DFT results

MACE-MPA-0 (machine-learned potential) predicts that monoclinic Y₂GaCu₃O₆ (yttrium gallium copper oxide) (C2/m) has a shear modulus (VRH average) of 36.81 GPa, a Young's modulus E in the Hill approximation of 99.83 GPa, a Γ-point frequency of the computational cell's topmost phonon branch of 635.0 cm^-1, a Voigt-Reuss-Hill Poisson ratio ν_VRH of 0.356, a longitudinal sound speed in the polycrystalline material of 5.635 km/s and an isotropic aggregate VS of 2.664 km/s.
DFT-r2SCAN gives tetragonal ordered TiIn₀.₅Ga₀.₅ (P4/mmm) a cell volume per atom of 17.2 Å^3/atom.
WC gives orthorhombic Al-Co-Mo-Ni compound AlCoMoNi (Pmmm) a net spin moment of 0.32 μ_B/atom.
DFT-HSE06 gives L21 YCu₂In (remark: without LO-TO splitting) an ω_max(Γ) of 188 cm^-1.
DFT-r2SCAN predicts that tetragonal Ca₂HgNSb (P4/mmm) has a crystal density of 6.336 g/cm³, a mean nearest-neighbour distance of 2.557 Å, an a-axis lattice constant of 4.903 Å, a c lattice constant of 4.541 Å and an average nearest-neighbor distance at the 2-coordinate Hg site of 2.271 Å.
DFT-PBEsol predicts that tetragonal V-Ni-Ga compound VNiGa (I4mm) has an incompressibility of 188 GPa.
DFT-PBEsol gives tetragonal RbKSe (rubidium potassium selenide) (P4₂/mmc) (remark: without LO-TO splitting) an ω_max(Γ) of 130 cm^-1.
PET-OMAD-S (machine-learned potential) gives tetragonal Ti-Ru-Zn compound Ti₂RuZn (P4/mmm) (under uniaxial strain of -2% in the [001] direction) an E_strain of 2.305 meV/atom and a stress along the uniaxial loading direction (positive for tension) of -2.452 GPa.